Calculated properties

optB88-vdW run on Hf3ZrTi2N6 (C2/m) finished: electronic density of states near the Fermi level (within about 0.4 eV) = 0.398 states/eV per atom
WC run on HfRe2 (P63/mmc) finished: electronic density of states near the Fermi level (within about 0.4 eV) = 0.873 states/eV per atom
r²SCAN run on Au5CoSn6 (P-3m1) finished: electronic density of states near the Fermi level (within about 0.4 eV) = 0.414 states/eV per atom
PBEsol run on Ni2GeSi (Pmm2) finished: electronic density of states near the Fermi level (within about 0.4 eV) = 0.290 states/eV per atom
r2SCAN+rVV10 run on Zr5TiN6 (C2/m), uniaxially strained by +4.5% along [001], zero transverse strain finished: electronic density of states near the Fermi level (within about 0.4 eV) = 0.365 states/eV per atom
vdW-DF-cx run on WMoN2 (C2/m), [010] axis strained uniaxially by +2.4% finished: electronic density of states near the Fermi level (within about 0.4 eV) = 0.449 states/eV per atom
revTPSS run on Al3B3N4P2 (P3m1) finished: electronic density of states near the Fermi level (within about 0.4 eV) = 0.138 states/eV per atom
r²SCAN run on HfTaC2 (P2/m), +3.6% uniaxial strain along [100] finished: electronic density of states near the Fermi level (within about 0.4 eV) = 0.248 states/eV per atom
optB88-vdW run on W2Ti2SeSTe6 (Pm), +1.5% biaxial strain in (001), no Poisson relaxation finished: electronic density of states near the Fermi level (within about 0.4 eV) = 0.387 states/eV per atom, strain energy = 5.053 meV/atom, avg. in-plane stress (+ = tension) = 2.024 GPa
PBE run on KRuO4 (I41/a), +4.5% biaxial strain in the (110) plane, other dimensions held (remark: doubtful: the average over energy may be far from the value at the Fermi level itself, and can even change the other way) finished: electronic density of states near the Fermi level (within about 0.4 eV) = 0.545 states/eV per atom, spin polarization P close to the Fermi level = 56.57 %
PBE run on Ti2RuAl3 (I-4m2), (001) in-plane biaxial strain of -1.2% finished: electronic density of states near the Fermi level (within about 0.4 eV) = 0.536 states/eV per atom, strain energy = 2.542 meV/atom, avg. in-plane stress (+ = tension) = -2.217 GPa
revPBE run on Sr3NbRu2O9 (Cmmm), (001) in-plane biaxial strain of -2% finished: electronic density of states near the Fermi level (within about 0.4 eV) = 0.349 states/eV per atom, spin polarization P close to the Fermi level = -42.98 %, maximum site-projected spin moment = 1.069 μ_B
r²SCAN run on Cu2FeSnSe4 (I-42m) finished: electronic density of states near the Fermi level (within about 0.4 eV) = 0.248 states/eV per atom, maximum site-projected spin moment = 3.177 μ_B
LDA run on MnPd (Pm-3m) finished: electronic density of states near the Fermi level (within about 0.4 eV) = 0.657 states/eV per atom, maximum site-projected spin moment = 3.504 μ_B; vs measured: MnPd (P4/mmm): ordered moment 4.4 μB (for Mn, neutron diffraction)
r2SCAN+D4 run on Mg14CdSb (P-6m2) finished: electronic density of states near the Fermi level (within about 0.4 eV) = 0.370 states/eV per atom
SCAN run on In6P2As3Sb (P3m1) finished: electronic density of states near the Fermi level (within about 0.4 eV) = 0.425 states/eV per atom
PBE+D3(BJ) run on TaSn3Se8 (P2/m), -1% biaxial strain in the (010) plane finished: electronic density of states near the Fermi level (within about 0.4 eV) = 0.245 states/eV per atom, strain energy = 1.308 meV/atom, avg. in-plane stress (+ = tension) = -0.834 GPa
PBEsol run on TiNbN2 (C2/m), -3% biaxial strain in (001), no Poisson relaxation finished: electronic density of states near the Fermi level (within about 0.4 eV) = 0.397 states/eV per atom, strain energy = 44.55 meV/atom, avg. in-plane stress (+ = tension) = -25.45 GPa
r²SCAN run on HfW2TiO8 (Pmmm) finished: electronic density of states near the Fermi level (within about 0.4 eV) = 0.573 states/eV per atom
PBE+D3(BJ) run on W2MoReSe8 (P3m1), (10-10) in-plane biaxial strain of -2.25% finished: electronic density of states near the Fermi level (within about 0.4 eV) = 0.248 states/eV per atom, maximum site-projected spin moment = 0.003 μ_B, strain energy = 9.514 meV/atom, avg. in-plane stress (+ = tension) = -3.518 GPa
r²SCAN run on Ti2TaNbAl12 (Pmmm), uniaxially strained by +2% along [100], zero transverse strain finished: electronic density of states near the Fermi level (within about 0.4 eV) = 0.298 states/eV per atom, strain energy = 4.524 meV/atom, uniaxial stress (+ tensile, − compressive) = 4.635 GPa
PBEsol run on NiAuAg6In4 (Cm), (010) in-plane biaxial strain of +2% finished: electronic density of states near the Fermi level (within about 0.4 eV) = 0.358 states/eV per atom, strain energy = 5.360 meV/atom, avg. in-plane stress (+ = tension) = 2.356 GPa
PBEsol run on Tl5Te3 (I4/mcm), (100) in-plane biaxial strain of +2% finished: electronic density of states near the Fermi level (within about 0.4 eV) = 0.347 states/eV per atom, strain energy = 4.090 meV/atom, avg. in-plane stress (+ = tension) = 1.017 GPa
LDA (VWN) run on Hf3Ti5N8 (Pmmm) finished: electronic density of states near the Fermi level (within about 0.4 eV) = 0.418 states/eV per atom